{"compound": "SnReS4", "space_group": "P2/m, no. 10", "system": "under an applied pressure of 6 GPa", "method": "r2SCAN+rVV10", "remark": "doubtful: the average over energy may be far from the value at the Fermi level itself, and can even change the other way", "density of states within about 0.2 eV of the Fermi level [states/eV per atom]": 0.563}
{"compound": "HoNiSb", "space_group": "F-43m", "method": "DFT (r2SCAN)", "net moment [μB per atom]": 1.3}
{"compound": "HgCdSeTe", "space_group": "Pmm2, no. 25", "system": "keeping the HgZnSeTe lattice", "method": "DFT-PBEsol", "mean distance to the nearest neighbour [Å]": 2.604, "mean distance from the Cd site to its 4 nearest neighbours [Å]": 2.630}
{"compound": "GeSi15", "space_group": "Amm2, no. 38", "system": "-1.6% biaxial strain parallel to (010)", "method": "GFN1-xTB (tight binding)", "computed band gap [eV]": 0.3}
{"compound": "Y2NiCoO6", "space_group": "P-6m2", "method": "DFT-PBE", "remark": "not the ground state; doubtful: it includes the strain energy of another functional's geometry", "energy of formation [eV per atom]": -2.2}
{"compound": "CaCuO2", "space_group": "P4/mmm", "method": "RPBE", "density of states within about 0.2 eV of the Fermi level [states/eV per atom]": 0.181, "mean Fermi velocity [10⁵ m/s]": 6.572}
{"compound": "Ta2VOs", "space_group": "Fm-3m", "method": "DFT-PBEsol", "volume [Å³ per atom]": 15}
{"compound": "MoNi", "space_group": "P4/mmm, no. 123", "method": "DFT (LDA)", "volume [Å³ per atom]": 12}
{"compound": "Cu5FBr4", "space_group": "I4/mmm, no. 139", "system": "under an applied pressure of 6 GPa", "method": "GFN1-xTB (tight binding)", "volume [Å³ per atom]": 18}
{"compound": "RuFeGa2", "space_group": "P4/mmm, no. 123", "system": "under an applied pressure of 6 GPa", "method": "DFT-PBEsol", "density of states within about 0.2 eV of the Fermi level [states/eV per atom]": 1.005, "mean Fermi velocity [10⁵ m/s]": 3.099, "spin polarisation near the Fermi level [%]": -54.95, "largest spin moment on one atom [μB]": 0.994}
{"compound": "CaHgOS", "space_group": "P63mc, no. 186", "system": "+0.8% biaxial strain parallel to (0001)", "method": "DFT-PBEsol", "energy relative to the unstrained cell [meV/atom]": 0.849, "mean in-plane stress, positive in tension [GPa]": 0.866}
{"compound": "NbZrV2Si4", "space_group": "Pmm2, no. 25", "method": "PET-OMat-S (machine-learned potential)", "energy of formation [eV per atom]": -0.4}
{"compound": "TaWS4", "system": "two-dimensional (2D) nanosheet, uniaxial strain of +0.75% in the sheet plane, transverse to the shortest primitive vector", "method": "MACE-MPA-0 (machine-learned potential)", "lowest optical phonon at the zone centre (negative if imaginary) [cm⁻¹]": 80.46}
{"compound": "HfZrNi2Si4", "space_group": "Pm, no. 6", "method": "PET-OMat-S (machine-learned potential)", "volume [Å³ per atom]": 14}
{"compound": "LuGaO3", "space_group": "P63/mmc, no. 194", "method": "SevenNet-0 (machine-learned potential)", "energy of formation [eV per atom]": -2.8}
{"compound": "Li2BiNbO6", "space_group": "P4/m, no. 83", "system": "under an applied pressure of 8 GPa", "method": "DFT-PBEsol", "density of states within about 0.2 eV of the Fermi level [states/eV per atom]": 0.020}
{"compound": "MgZn3O4", "space_group": "P-4m2, no. 115", "system": "[110] axis strained uniaxially by +3%", "method": "MACE-MPA-0 (machine-learned potential)", "remark": "without LO-TO splitting", "top optical phonon [cm⁻¹]": 558}
{"compound": "AgCuCl2", "space_group": "P3m1, no. 156", "system": "+1.2% biaxial strain parallel to (0001)", "method": "DFT-PBE", "strain normal to the (0001) plane [%]": -1.159}
{"compound": "Ti2SiGeN4O2", "space_group": "P1, no. 1", "system": "+1% equibiaxial strain in (001), other strain components zero", "method": "DFT-PBE", "computed band gap [eV]": 2.4}
{"compound": "MoReS4", "system": "two-dimensional (2D) nanosheet, uniaxial strain of -0.5% in the sheet plane, transverse to the shortest primitive vector", "method": "PBE+SOC", "computed band gap [eV]": 0.0}
{"compound": "MoVC2", "space_group": "P-3m1, no. 164", "method": "DFT-PBEsol", "energy of formation [eV per atom]": -0.1}
{"compound": "CdPSe3", "system": "two-dimensional (2D) nanosheet, strained +1% along both in-plane axes", "method": "HSE06@PBE", "electron affinity [eV]": 3.9}
{"compound": "LiScCoH5", "space_group": "P4/nmm", "system": "+3% biaxial strain in the (001) plane", "method": "TPSS", "computed band gap [eV]": 0.2}
{"compound": "YLuSi2O7", "space_group": "C2, no. 5", "method": "PET-MAD-S 1.6 (machine-learned potential)", "volume [Å³ per atom]": 13}